Calculated properties

With RPBE-D3//r²SCAN+rVV10, we obtain for SiCl₂ adsorbed on silicon (100)-(2×1) terminated with one H per dimer atom (coverage 0.85 per nm², reacted: its Si on 2 Si, inserted into a surface bond, and in the surface 1 Si-Si bond opened) (remark: not checked against measurements; other products may be lower) a reactive adsorption energy relative to the gas-phase molecule (negative = exothermic) of -0.60 eV.

With HSE06 ΔSCF, we obtain for an O atom (bonded to 1 Al at 1.77 Å and 1 Ga at 1.80 Å with an angle of 116°; 1.8 Å from the defect's centre; 0.1 Å into the amorphous Al2O3 from the interface) at a Ga dangling bond (backed by two As and one O) (charge +1; 0.9 Å into the In0.5Ga0.5As from the interface) in a stack of Al₂O₃ on In₀.₅Ga₀.₅As(001) (cation-term.) (remark: atoms' shifts narrowly missed their lab check; one small model of the interface; the alloy is an ordered stand-in) an O 1s chemical shift relative to the same atom in the absence of the defect of 0.77 eV.

With HSE06, we obtain for a fluorine–hydrogen defect pair (F_O–Hᵢ) in baddeleyite-type HfO₂ (charge -1, spin 1/2, on the O site with 3 Hf at a mean 2.08 Å, about C1 symmetry, nucleus: Hf with 7 O at 2.07 to 2.30 Å, 3.25 Å from the atom with the most spin) (remark: hardly checked against measurements for such a metal; this charge is never the stable one; the orbital term is left out, and may be large; the isotropic part lacks core polarization) a ¹⁷⁷Hf isotropic hyperfine parameter a_iso of -13.7 MHz and a ¹⁷⁷Hf anisotropic hyperfine parameter b (A∥ = a + 2b) of 5.74 MHz.

Calculations on an H atom (neighbours Ga at 1.61 Å (which has 5 O); nearest O at 2.51 and 2.71 Å) at interstitial H (charge -1; as H on metal; nearest metals Ga at 1.6 Å, Ga at 2.6 Å, Ga at 3.1 Å, Ga at 3.2 Å and Ga at 3.3 Å) in amorphous In-Ga-O with In:Ga = 1:5 with r2SCAN (remark: such values missed their lab check, which had only other elements; a learned potential made the glass; usually not the lowest form at this charge) yield a NQCC C_Q for ²H of 0.061 MHz and an electric-field-gradient (EFG) asymmetry η of 0.07.

With r²SCAN+rVV10, we obtain for the reaction [C2F3O2]* + Ru(EtCp)2 → EtCp* + [C2F3O2]Ru(EtCp) (Ru(EtCp)2 = bis(ethylcyclopentadienyl)ruthenium) at a full inhibitor layer of CF3COOH (bound by CF3COOH + OH* → C2O2F3* + H2O; 3.4 per nm²), less one molecule per cell, on non-crystalline SiO₂ with 4.1 surface OH groups per square nanometer (simulation cell cross-section 1.45 nm²) (remark: not checked against measurements; one patch of a glass that a learned potential made; the separated products may be too high; the slab has a lower form) a ΔE_r for non-interacting reactants going to non-interacting products of 2.80 eV.

With optB88-vdW//r²SCAN+rVV10, we obtain for MoO2Cl2 adsorbed on a full inhibitor layer of (dimethylamino)trimethylsilane (bound by SiMe3(NMe2) → SiC5H14N* + ½ H2; 2.0 per nm²), less one molecule per cell, on clean Co(0001) surface (simulation cell cross-section 1.47 nm²) (remark: not checked against measurements) a molecular adsorption energy (negative if bound) of -2.57 eV.

With RPBE//rev-vdW-DF2, we obtain for a layer of adsorbed N(CH₃)₂ on aluminum-terminated Al₃Ta (110) (cell cross-section 1.4 nm^2) (remark: not checked against measurements; a forced packing, past saturation) a ΔE_f per adsorbate at θ = 6.5 nm⁻² (ref. CH₄(g), NH₃(g), H₂(g)) of 3.10 eV.

With r²SCAN+rVV10, we obtain for the reaction C5H5* → C5H4* + H* (ligand's decomposition on a metal; following CpH → C5H5* + H) on Mo(110) clean surface (periodic surface cell, 1.12 nm²) a ZPVE correction to the activation barrier of -0.15 eV and a ZPE correction to the reaction energy of -0.10 eV.

Calculations on adsorbed Si₂Cl₆ on an unsupported MoS₂ monolayer (0.72 intact molecules per nm²) with ωB97M-V//r²SCAN+rVV10 (remark: not checked against measurements) yield an energy of adsorption, negative when adsorption is favorable of -0.62 eV.

Calculations on rutile-type TiO₂ (film orientation (111), coherent with MoO₂ substrate, space group C2/c, ideal rutile basis with a ≤ b) with PBEsol (remark: not checked against measurements) yield an a of 4.722 Å, a lattice parameter b of 4.722 Å, a cell parameter along the c axis of 2.919 Å, a formula-unit volume of 32.49 Å³ and a maximum deviation from 90° of the angles between lattice vectors of 3.0 °.

Calculations on an H atom (of a hydroxyl; nearest O at 0.975 and 1.82 Å; its O has Ga at 1.97 Å (which has 5 O), In at 2.15 Å (6 O)) at interstitial H (charge -1; as a hydroxyl; nearest metals Zn at 2.2 Å, Zn at 2.3 Å, Ga at 2.4 Å, In at 2.7 Å and In at 3.0 Å) in amorphous InGaZnO4 with HSE06 on r²SCAN geometries (remark: such values missed their lab check, which had only other elements; a learned potential made the glass; it may ionize in a larger cell; metals trap two of the electrons, and in HSE06 such forms are almost never as stable as charge +1; includes a lasting rearrangement of the glass) yield a NQCC C_Q for ²H of 0.260 MHz and an electric-field-gradient (EFG) asymmetry η of 0.06.

Calculations on the aqueous cleavage of the Si-O bond of SiF3-OPO(OH)2 (a cluster model of phosphosilicate glass) by F⁻ (plus 3 explicit H2O, etchant conc. 1 M, proceeding associatively) with ωB97M-V/SMD//B3LYP-D4 (remark: this method missed its lab check) yield an activation free energy at 25 °C (largest rise from the reactants or any earlier minimum, on or off the pathway) of 37.2 kJ/mol and a lg(k/s⁻¹) per bond from Eyring theory at 25 °C and c(etchant) = 1 mol/L of 6.3.

Calculations on O at the Σ3 (112)[1-10] symmetric tilt grain boundary in fcc Ir (one solute atom per 0.72 nm²) with PBEsol (remark: the same calculation in r2SCAN missed its lab check) yield an impurity segregation energy from substitutional solution in bulk iridium, energetically most favourable site (negative if bound) of -0.87 eV.

Calculations on randomly distributed C_N substitutional defects in TiN in Fm-3m (12.0 defects per 100 lattice sites, i.e. 24% of the N sublattice) with PBEsol yield a d_min(C–C) of 2.98 Å, a minimum C–N nearest-neighbor distance of 2.96 Å, a minimum C–Ti nearest-neighbor distance of 2.08 Å, a d_min(N–N) of 2.95 Å, a minimum N–Ti nearest-neighbor distance of 2.09 Å and a d_min(Ti–Ti) of 2.95 Å.

With LAK on r²SCAN geometries, we obtain for an O atom (neighbours Ga at 1.84 Å (which has 4 O), Ga at 1.86 Å (3 O), Ga at 1.94 Å (5 O); 3.21 Å from the defect) at an O vacancy holding one H (charge 0; as H on metal; the missing O was bonded to 3 Ga; nearest metals Ga at 1.6 Å, Ga at 1.8 Å, Ga at 2.0 Å, Ga at 3.5 Å and Ga at 3.5 Å) in amorphous Ga-Zn oxide (Ga:Zn = 5:1) (remark: not checked against measurements; a learned potential made the glass; the structure isn't a minimum in HSE06; this form is never the stable one in HSE06) an oxygen-17 isotropic hyperfine coupling (HFC) of -42.8 MHz, a ¹⁷O hyperfine coupling A_xx (smallest-magnitude principal value) of -29.5 MHz, a principal value of A(¹⁷O) with the second-largest magnitude of -29.9 MHz and a ¹⁷O hyperfine tensor eigenvalue of greatest magnitude of -69.1 MHz.

With HSE06, we obtain for substitutional hydrogen on an oxygen site, H_O, in amorphous indium gallium zinc oxide (In:Ga:Zn = 2:1:2) (averaged over sites) (remark: a learned potential made the glass; not checked against measurements) a ΔE_r per H, empty vacancy (charge 0) + H₂(g) → filled vacancy (charge +1), Fermi level at the conduction-band minimum, negative = exothermic of -0.54 eV and a ΔE_r per H, empty vacancy (charge +2) + H₂(g) → filled vacancy (charge +1), Fermi level at the conduction-band minimum, negative = exothermic of -0.58 eV.